Q: What does B2GP-PLYP-D3(BJ)//ωB97X-D3(BJ) give for the gas-phase dissociative ionization e⁻ + FeMe2 → FeMe + CH3⁺ + 2 e⁻ (remark: not checked against measurements; spin-contaminated)?
A: The thermochemical threshold energy at 0 K is 12.56 eV.